Simulation summary

The (110) surface plane of MgV2O6 (C2/m) (13.0 Å slab) was studied in DFT (PBEsol), where its ionization energy equals 7.49 eV.
The (010) surface of Na3Ag2Cl5 (Immm) (5.5 Å film) was studied in PBE0+D3(BJ), where its ionization energy equals 6.61 eV.
Within DFT (LDA), the (010) surface of Ge2SiN4 (P21/m) (4.6 Å film) is found to have an ionization energy of 6.17 eV.
Within DFT (PBEsol), the (010) surface plane of MgZn2SeTe2 (Imm2) (8.6 Å slab) is found to have an ionization energy of 5.38 eV.
The (100) surface plane of SnMgO2 (P4/nmm) (7.8 Å slab) was studied in DFT (PBE), where its ionization energy equals 4.42 eV.
Within HSE06@PBE, a two-dimensional structure of Si3H is found to have an ionization energy of 4.95 eV.
The (11-20) surface of In2S3 (R-3) (6.5 Å film) was studied in PBE+D3, where its ionization energy equals 6.07 eV.
The (11-20) surface plane of BeCdSSe (R3m) (7.7 Å slab) was studied in PBE+D3(BJ), where its ionization energy equals 6.05 eV.
The (11-20) surface plane of HgZnS2 (P3m1) (8.0 Å slab) was studied in DFT (PBE), where its ionization energy equals 5.95 eV.
A sheet of ZrSSe (P3m1) (2 layers) was studied in PBE+D3(BJ), where its ionization energy equals 5.72 eV.
Within DFT (PBEsol), the (110) surface of Pb2SSe (P4/mmm) (12.0 Å film) is found to have an ionization energy of 4.42 eV.
Within LDA+SOC, a two-dimensional structure of PtS2 (P-3m1) (2-layer) is found to have an ionization energy of 5.70 eV.